Computed values

1. zinc-blende gallium(III) arsenide, gallium-site tantalum (Ta$_{Ga}$), neutral charge state, spin moment 2 μ$_{B}$, defect density 1×10²⁰ cm⁻³: HSE06 (partly with r²SCAN force constants) + T-matrix and Boltzmann transport (remark: the same calculation in r2SCAN missed its lab check; leaves out scattering by the defect's spin or reorientation; from a small supercell, whose images affect the defect strongly) κ$_{lat}$ at 300 K with the defects modeled as pure mass disorder 28.8 W m⁻¹ K⁻¹, lattice thermal conductivity κ$_{L}$ at 300 K including only the force-constant perturbation of the defect 34.8 W m⁻¹ K⁻¹
2. hydroxylated tetragonal SrTiO3(001), SrO-ended, with 3.3 OH that bridge two Sr and 3.3 lattice OH per nm², etch step *Sr + *OH + HCl(g) → *Sr-Cl + H2O(g) (HCl turning OH into H2O, with its Cl going to Sr), 1.21 nm² cell: r²SCAN+rVV10 (remark: not checked against measurements; no saddle was found; the surface is metastable, as it has a lower form) ΔE‡ relative to the initial state 0.00 eV
3. amorphous ternary oxide containing indium and gallium in a mole ratio of 3 to 1, In atom (with a share of the trapped electrons; neighbours O at 2.16, 2.26, 2.29 and 2.44 Å; nearest metal Ga at 2.71 Å; 1.89 Å from the defect) at an O vacancy (charge 0; the missing O was bonded to 1 In and 2 Ga; nearest metals Ga at 1.5 Å, In at 1.9 Å, Ga at 2.4 Å, Ga at 2.7 Å and Ga at 3.5 Å): r²SCAN ΔSCF (remark: not checked against measurements; a learned potential made the glass) In 3d core-level shift (CLS) from the mean In binding energy in the pristine film -0.26 eV
4. reaction TiCl4* + SiI3* → TiCl3* + SiClI3* on Si-terminated C49-TiSi2(021) (axes a < c < b): harmonic transition-state theory on RPBE//rev-vdW-DF2 (remark: the surface itself rearranges; an adsorbate has partly split; close to its periodic image, so may depend on the cell's size; DFT didn't follow the whole path) log10 of the forward rate constant in s⁻¹ at 200 °C, per site at unit coverages 4.1, log10 of the forward rate constant in s⁻¹ at 300 °C, per site at unit coverages 5.4, log10 of the forward rate constant in s⁻¹ at 400 °C, per site at unit coverages 6.4
5. the aqueous reaction CH3C(O)OOH + SiH(OH)(GeH3)(SiH3) → CH3COOH + Si(OH)2(GeH3)(SiH3), undissociated molecules at 1 mol/L in pure water, no explicit solvent: PBE0-D3(BJ)/SMD//B3LYP-D4 (remark: checked against only a few measurements) ΔG at 25 °C -425.9 kJ mol⁻¹
6. third transition state in the aqueous cleavage of the Si-N bond of Si(NH2)(OH)2-NH2 (a cluster model of silicon nitride) by acid hydrolysis with H3O⁺, 3 further explicit waters, etchant at 1 mol/L, associative path; at this point: 2 H transfers: ωB97M-V/SMD//B3LYP-D4 Wiberg index of the scissile Si–N bond to the leaving group 0.40, IAO charge on the central Si atom 1.83 e, partial charge on the leaving nitrogen from intrinsic atomic orbital analysis -0.77 e
7. the gas-phase reaction SbH2Ph → SbH + C6H6: CCSD(T)//PBE0-D3(BJ) (remark: not checked against measurements) molar enthalpy of reaction, Δ_rH_m, at 298 K 65.1 kJ mol⁻¹
8. N occupying the oxygen site in a-Ga$_{2}$O$_{3}$, 4-fold O site, pre-defect Ga–O distances 1.86/1.94/2.05/2.08 Å: HISS (remark: a learned potential made the glass; not checked against measurements, and a related check on crystals missed; one site in one model) (+1/-1) transition level below the conduction band 1.82 eV, (+1/-1) transition level above the valence band 2.86 eV
9. individual HCl molecule on an unsupported, one-atom-thick h-BN membrane perforated by removing one six-atom ring, with each of the 6 rim atoms bonded to one hydrogen atom: rev-vdW-DF2 on r²SCAN+rVV10 geometries (remark: r2SCAN+rVV10 missed its lab check on the few such cases measured) physisorption binding energy E$_{b}$ (negative for a bound state) -0.251 eV
10. electron-induced heterolytic cleavage WF$_{3}$(NH$_{2}$) → WF$_{2}$(NH$_{2}$)⁺ + F⁻ in the gas phase: ωB97M-V//ωB97X-D3(BJ) (remark: not checked against measurements; a ground state's spin is unsure) thermochemical threshold at 0 K 9.70 eV
11. non-crystalline SiO$_{2}$ carrying 4.1 Si-CH$_{3}$ terminations per nm² of surface, N atom (in a molecule with no bond to the surface; bonded to 2 C and Si; one of 2 alike) of intact adsorbed SiH2(NEt2)2, at a coverage of 0.69/nm²: r²SCAN+rVV10 (remark: one small patch, and a learned potential made the glass) N-C bond distance 1.46 Å, N-Si bond distance 1.71 Å, perpendicular height above the outermost heavy atom of the adsorbate-free substrate 0.8 Å
12. reaction Rh(EtCp)* → Rh(cyclo[C(CHCH3)CHCHCHCH])* + H* on Rh(111) precovered with 3.0 I per nm², supercell area of 1.01 nm²: harmonic transition-state theory on optB88-vdW//rev-vdW-DF2 (remark: the same calculation in rev-vdW-DF2 missed its lab check on clean surfaces' barriers) decadic logarithm of the forward rate coefficient in s⁻¹ at 200 °C 3.7, decadic logarithm of the forward rate coefficient in s⁻¹ at 300 °C 5.2, decadic logarithm of the forward rate coefficient in s⁻¹ at 400 °C 6.4, log10 of the reverse reaction rate per site in s⁻¹ at unit coverages and 300 °C 4.5
13. gas-phase ion-pair formation e⁻ + MoPhF5 → MoF5⁻ + Ph⁺ + e⁻: PBE0-D3(BJ)//ωB97X-D3(BJ) (remark: not checked against measurements) thermochemical threshold at 0 K 6.48 eV
14. an isolated pair of neutral C and Ca atoms, lowest electronic state found, classical scattering by the repulsive part of the potential, by centre-of-mass energy: scalar-relativistic CCSD(T) (remark: not checked against measurements) diffusion cross-section Q⁽¹⁾ at E = 100 eV 1.98 Å², diffusion cross-section Q⁽¹⁾ at E = 300 eV 1.12 Å², diffusion cross-section Q⁽¹⁾ at E = 1000 eV 0.462 Å², diffusion cross-section Q⁽¹⁾ at E = 3000 eV 0.180 Å²
15. cubic copper (Cu) (space group Fm$\bar{3}$m, cubic), randomly distributed Si_Cu substitutional defects, 5.8 defects per 100 lattice sites: r²SCAN on PBEsol geometries estimated relative weight of Cu states in the Fermi-level PDOS 96 %, estimated relative weight of Si states in the Fermi-level PDOS 4 %
16. β-Si3N4(0001) with 6.0 NH2 and 6.0 NH per nm², Si atom (in Cl2Si; bonded to 2 Cl, and to 2 N of the surface) of the adsorbed product of the step N-H* + N-SiCl3* → (N)2SiCl2* + HCl (earlier: SiCl4 binds at N-H and loses Cl as HCl), coverage 0.67 per nm²: r²SCAN ΔSCF on r²SCAN+rVV10 geometries (remark: its lab check passed, but had no case like this; the product may have lower forms) binding energy E$_{b}$ of the silicon 2p3/2 level with respect to the vacuum level of the surface without adsorbates (calibrated to one measured line) 106.41 eV, XPS chemical shift of Si 2p3/2 from the substrate component 1.74 eV, Si 2p3/2 CLS in the initial-state approximation, relative to the substrate peak 1.63 eV, final-state (screening) contribution to the Si 2p3/2 binding energy shift from the substrate line 0.11 eV